r²SCAN run on SrCa2Pd2Pt7 in R-3m, neutral Sr vacancy, Sr-rich (remark: ends as Ca on Sr's site beside a vacancy of Ca) finished: formation enthalpy = 3.73 eV
r²SCAN run on Cu₂ZrSn in P6₃/mmc, No. 194, neutral vacancy on the Sn sublattice (V_{Sn}), Sn-rich (remark: ends as Cu on Sn's site, 4.2 Å from a vacancy of Cu) finished: formation enthalpy = 0.79 eV
r2SCAN+rVV10 run on In₇GaP₈ in F4̄3m, No. 216, neutral vacancy on the In sublattice (V_{In}), site 4a at 0 0 0, In-rich (remark: ends as P on In's site beside a vacancy of P) finished: formation enthalpy = 3.62 eV
r²SCAN run on CaMgZnF₆ in P3̄1c, No. 163, neutral vacancy on the Zn sublattice (V_{Zn}), Zn-rich (remark: ends as Mg on Zn's site, 4.9 Å from a vacancy of Mg) finished: formation enthalpy = 8.97 eV
r²SCAN run on CuHg₂AlS₄ in I4̄, No. 82, neutral vacancy on the Al sublattice (V_{Al}), Al-rich (remark: ends as Cu on Al's site beside a vacancy of Cu) finished: formation enthalpy = 3.95 eV
r²SCAN run on La₆Mg₂₃P in Fm3̄m, No. 225, neutral vacancy on the La sublattice (V_{La}), La-rich (remark: ends as Mg on La's site, 4.4 Å from a vacancy of Mg) finished: formation enthalpy = 2.43 eV
r²SCAN run on MnNb₃Se₆ in P6₃22, No. 182, neutral vacancy on the Nb sublattice (V_{Nb}), site 4f at 1/3 2/3 0.0, Nb-rich (remark: ends as Mn on Nb's site beside a vacancy of Mn) finished: formation enthalpy = 3.20 eV
r²SCAN run on 3C-silicon carbide, neutral vacancy on the Si sublattice (V_{Si}), Si-rich finished: formation enthalpy = 7.57 eV